DFT results

r2SCAN+U run on Cu5O2(AsO4)2 (space group P-1), temperature: 300 finished: Γ_4ph/Γ_total of heat-carrying phonons at 300 K (r2SCAN+U, BTE) = 19.2 %, thermal-conductivity-weighted median phonon mean free path Λ_50 at 300 K (Boltzmann transport, r2SCAN with Hubbard U) = 8.6 nm
DFT-r2SCAN run on trirutile MgSb2O6 finished: maximum directional lattice thermal conductivity at 300 K from the Boltzmann transport equation with r2SCAN = 32.93 W m-1 K-1
r2SCAN, of the electrons alone, at long wavelengths run on VSbO5 (space group No. 9) finished: Δn = 0.213, optical index n = 2.102
HSEsol run on SmBi2TiNbO9 (space group No. 4) (remark: 4f levels left out) finished: computed E_g (direct) = 3.99 eV, computed E_g^SOC = 3.94 eV
r2SCAN+rVV10 run on NdSCl (space group No. 14) finished: cell volume per atom = 27 Å^3/atom
derived from AMSET without the carriers' screening of phonons (r2SCAN's bands fitted to HSE06's, with spin-orbit coupling), and from the phonons' Boltzmann equation (r2SCAN+rVV10) run on Al2SiTe (space group No. 122) finished: ZT_max (n-type, T = 600 K, κ_ph scaled from 300 K) = 0.188
DFT-r2SCAN run on Ta4N5 (space group I4/m) finished: energy width ΔE of the transparent range above the lowest plasmon resonance = 0.00 eV, width of the spectral range with hyperbolic behavior = 0.81 eV, color coordinate L* = 85.2, colour coordinate b* = 8, minimum plasma frequency over polarization directions = 2.96 eV, ω_p,mid/ω_p,max (principal values) = 0.36
DFT-r2SCAN run on Sc2SiSe (space group No. 63) finished: spin polarization of the current (negative for minority spin) = 0.00 %, ω_p,min over all directions = 2.09 eV, plasma frequency maximized over polarization directions = 3.75 eV, product of bulk resistivity and electron mean free path = 21.8 10⁻¹⁶ Ω m², resistivity–mean free path product along the most favorable axis = 14.0 10⁻¹⁶ Ω m², ρ × λ (worst-case axis) = 42.9 10⁻¹⁶ Ω m²
DFT-PBEsol run on Ni3C (space group R-3c), (11-26) surface, no spin finished: work function = 4.9 eV
r2SCAN with the coupling to phonons run on Zr3AlC4 (space group No. 221) finished: Sommerfeld coefficient γ (r2SCAN, SOC-corrected where applicable) = 11.06 mJ/(mol K²)
Meep, on r2SCAN run on SrPd4Sb2 (space group No. 136) finished: wire-grid polarizer extinction ratio at 365 nm = 16.4 dB, wire-grid polarizer transmittance at 365 nm = 62 %
DFT-r2SCAN run on TiRhZn (space group No. 164) finished: electrical resistivity due to phonon scattering at 300 K in the direction of highest conductivity (r²SCAN plus any spin-orbit coupling correction) = 38.69 micro-ohm cm
an optimally tuned hybrid (PBE-based) run on AgCdAlTe3 (space group No. 21) finished: short-range HFX fraction α_SR (tuned) = 35.1 %, ⟨r²⟩ − ⟨r⟩² of the Wannier function used for tuning = 3.03 Å²
DFT-r2SCAN run on Pr2O2Se (space group No. 164) finished: bulk modulus B_0 = 105 GPa
DFT-r2SCAN run on ErFe5Al7 (space group No. 44) finished: theoretical density = 5.64 g/cm3, energy relative to competing phases = -3 meV atom⁻¹, density of states at the Fermi energy = 0.37 per eV per atom
DFT-r2SCAN run on Cu3AlSe4 (space group I-42m) finished: r2SCAN resistivity of a square wire of width 8 nm at 300 K, including any spin-orbit correction = 62.2 micro-ohm cm, Drude scattering time τ at 300 K = 11.5 fs, r2SCAN Ziman electron-phonon resistivity at 77 K, SOC-corrected where applicable = 6.90 micro-ohm cm, ħω_p (r²SCAN) = 3.36 eV, temperature coefficient of the phonon-limited resistivity at 300 K (r2SCAN, with any spin-orbit correction) = 0.357 % per K, ρ_max/ρ_min over directions (r2SCAN, SOC-corrected where applicable) = 1.02